DFT results

Crystal; Space group; Case; Theory; Result
barium nickel niobium oxide Ba₃NiNb₂O₉; P3̄m1; uniaxial [112̄0] strain of -2.25%, laterally clamped; HSE; calculated band gap Eg 4.18 eV
Fr2ZnCdAs2; P-6m2; +1% biaxial strain in the (0001) plane; r²SCAN; "strain energy Es 2.014 meV atom⁻¹; half-trace of the in-plane stress tensor (compression negative) 0.920 GPa"
hcp Co; P6₃/mmc; uniaxially strained by -1.6% along [11̄00]; PBEsol+DMFT; "largest paramagnetic-state d-shell local moment at long times 0.626 Bohr magnetons; largest instantaneous d-shell moment m_inst 1.576 Bohr magnetons; quasiparticle mass renormalisation 1.982"
NaClF; I4/mmm; +1.6% biaxial strain in the (110) plane; r²SCAN; "harmonic average of the effective mass of holes over crystal directions 1.706 m0; strain energy Es 1.174 meV atom⁻¹; half-trace of the in-plane stress tensor (compression negative) 0.863 GPa"